Simulation summary

## AuRuNb6 in Pm-3
SevenNet-l3i5 (machine-learned potential) results
G_VRH: 43.69 GPa
VRH-averaged elastic modulus E: 121.9 GPa
elastic modulus C11: 276.1 GPa
elastic modulus C12: 153.2 GPa
elastic modulus C44: 34.67 GPa
Hill-averaged Poisson ratio: 0.395

## cadmium metastannate in R3c
PET-OMAD-S (machine-learned potential) results
G_VRH: 73.58 GPa
VRH-averaged elastic modulus E: 191.4 GPa
elastic modulus C11: 291.1 GPa
elastic modulus C12: 140.7 GPa
elastic modulus C13: 99.94 GPa
elastic modulus C33: 210.5 GPa

## NbZrGe2Sb2 in P4mm
MACE-MPA-0 (machine-learned potential) results
G_VRH: 90.51 GPa
VRH-averaged elastic modulus E: 224.4 GPa
elastic modulus C11: 242.1 GPa
elastic modulus C12: 102.5 GPa
elastic modulus C13: 88.79 GPa
elastic modulus C33: 249.2 GPa

## CuLi4KO2Se in P4/mmm
MACE-MPA-0 (machine-learned potential) results
G_VRH: 14.84 GPa
VRH-averaged elastic modulus E: 39.96 GPa
elastic modulus C11: 53.14 GPa
elastic modulus C12: 50.02 GPa
elastic modulus C13: 15.12 GPa
elastic modulus C33: 129.3 GPa